Simulation summary

According to DFT-r2SCAN, Pd$_{3}$CuSb in P2$_{1}$/m has a mean Bader basin volume (Pd) of 16.3 Å³, a mean Bader basin volume (Cu) of 11.5 Å³ and a mean Bader basin volume (Sb) of 17.2 Å³.
At the r2SCAN+U level, Ba$_{2}$Mn(AsO$_{4}$)$_{2}$ in P$\bar{1}$ shows a mean Bader basin volume (Ba) of 24.6 Å³, a mean Bader basin volume (Mn) of 11.6 Å³, a mean Bader basin volume (As) of 7.8 Å³ and a mean Bader basin volume (O) of 16.4 Å³.
According to DFT-r2SCAN, V$_{2}$MnIr in F$\bar{4}$3m has a mean Bader basin volume (V) of 10.6 Å³, a mean Bader basin volume (Mn) of 11.2 Å³ and a mean Bader basin volume (Ir) of 22.2 Å³.
According to DFT-r2SCAN, Sr$_{3}$Au$_{4}$Si$_{4}$ in Immm has a mean Bader basin volume (Sr) of 18.6 Å³, a mean Bader basin volume (Au) of 27.1 Å³ and a mean Bader basin volume (Si) of 20.1 Å³.
According to r2SCAN+U, Y$_{2}$ZnCrO$_{6}$ in P$\bar{1}$ has a mean Bader basin volume (Y) of 12.6 Å³, a mean Bader basin volume (Zn) of 8.2 Å³, a mean Bader basin volume (Cr) of 6.6 Å³ and a mean Bader basin volume (O) of 12.0 Å³.
At the DFT-r2SCAN level, Cs$_{2}$Cr$_{2}$UO$_{9}$(NO$_{3}$)$_{2}$ in P$\bar{1}$ shows a mean Bader basin volume (Cs) of 37.0 Å³, a mean Bader basin volume (Cr) of 7.3 Å³, a mean Bader basin volume (U) of 14.6 Å³, a mean Bader basin volume (N) of 5.7 Å³ and a mean Bader basin volume (O) of 17.2 Å³.
According to DFT-r2SCAN, Y$_{2}$RuPt$_{3}$Si$_{4}$ in P$\bar{4}$m2 has a mean Bader basin volume (Y) of 14.6 Å³, a mean Bader basin volume (Ru) of 19.2 Å³, a mean Bader basin volume (Pt) of 24.5 Å³ and a mean Bader basin volume (Si) of 11.7 Å³.
At the DFT-r2SCAN level, CeFeSi in P4/nmm shows a mean Bader basin volume (Ce) of 23.2 Å³, a mean Bader basin volume (Fe) of 13.2 Å³ and a mean Bader basin volume (Si) of 20.2 Å³.
At the DFT-r2SCAN level, SrNi$_{4}$Ga$_{6}$ in P$\bar{6}$m2 shows a mean Bader basin volume (Sr) of 17.2 Å³, a mean Bader basin volume (Ni) of 14.4 Å³ and a mean Bader basin volume (Ga) of 15.2 Å³.
According to DFT-r2SCAN, Os4Al13 in C2/m has a mean Bader basin volume (Os) of 41.0 Å³ and a mean Bader basin volume (Al) of 7.3 Å³.
According to r2SCAN+rVV10, ordered Ba$_{1.5}$Ca$_{0.5}$Sb in Immm has a mean Bader basin volume (Ba) of 34.2 Å³, a mean Bader basin volume (Ca) of 23.1 Å³ and a mean Bader basin volume (Sb) of 58.0 Å³.
At the DFT-r2SCAN level, RbOsV2O8 in C2/m shows a mean Bader basin volume (Rb) of 27.1 Å³, a mean Bader basin volume (Os) of 10.5 Å³, a mean Bader basin volume (V) of 7.9 Å³ and a mean Bader basin volume (O) of 17.1 Å³.
At the DFT-r2SCAN level, NbVPd$_{2}$ in P4/mmm shows a mean Bader basin volume (Nb) of 14.4 Å³, a mean Bader basin volume (V) of 11.0 Å³ and a mean Bader basin volume (Pd) of 17.9 Å³.
According to DFT-r2SCAN, yttrium monosilicide in P2$_{1}$/m has a mean Bader basin volume (Y) of 16.8 Å³ and a mean Bader basin volume (Si) of 26.6 Å³.
At the DFT-r2SCAN level, L10 CoNi in P4/mmm shows a mean Bader basin volume (Co) of 10.5 Å³ and a mean Bader basin volume (Ni) of 10.8 Å³.
At the DFT-r2SCAN level, Sc$_{8}$Ru$_{2}$Zn in Imm2 shows a mean Bader basin volume (Sc) of 13.7 Å³, a mean Bader basin volume (Ru) of 40.3 Å³ and a mean Bader basin volume (Zn) of 35.3 Å³.
At the DFT-r2SCAN level, Fe$_{2}$Pd in Fd$\bar{3}$m shows a mean Bader basin volume (Fe) of 11.1 Å³ and a mean Bader basin volume (Pd) of 17.0 Å³.
According to r2SCAN+rVV10, C$_{4}$H$_{12}$GaNO in P2$_{1}$/c has a mean Bader basin volume (N) of 8.0 Å³, a mean Bader basin volume (H) of 6.8 Å³, a mean Bader basin volume (Ga) of 11.6 Å³, a mean Bader basin volume (C) of 11.2 Å³ and a mean Bader basin volume (O) of 14.6 Å³.
At the DFT-r2SCAN level, Y$_{3}$PbC in Pm$\bar{3}$m shows a mean Bader basin volume (Y) of 17.3 Å³, a mean Bader basin volume (Pb) of 46.7 Å³ and a mean Bader basin volume (C) of 19.7 Å³.
According to DFT-r2SCAN, Nb$_{6}$WFe in I4/mmm has a mean Bader basin volume (Nb) of 16.7 Å³, a mean Bader basin volume (W) of 20.4 Å³ and a mean Bader basin volume (Fe) of 15.1 Å³.
According to DFT-r2SCAN, Fe2IrSi in F-43m has a mean Bader basin volume (Fe) of 10.0 Å³, a mean Bader basin volume (Ir) of 18.4 Å³ and a mean Bader basin volume (Si) of 10.3 Å³.
According to DFT-r2SCAN, TaIrSn in F$\bar{4}$3m has a mean Bader basin volume (Ta) of 15.4 Å³, a mean Bader basin volume (Ir) of 24.6 Å³ and a mean Bader basin volume (Sn) of 19.4 Å³.
At the DFT-r2SCAN level, Fr2TlNbO4 in I-4 shows a mean Bader basin volume (Fr) of 39.9 Å³, a mean Bader basin volume (Tl) of 31.2 Å³, a mean Bader basin volume (Nb) of 12.1 Å³ and a mean Bader basin volume (O) of 19.5 Å³.
At the r2SCAN+U level, Sr4FeOsO8 in Cmmm shows a mean Bader basin volume (Sr) of 16.5 Å³, a mean Bader basin volume (Fe) of 7.2 Å³, a mean Bader basin volume (Os) of 10.2 Å³ and a mean Bader basin volume (O) of 13.8 Å³.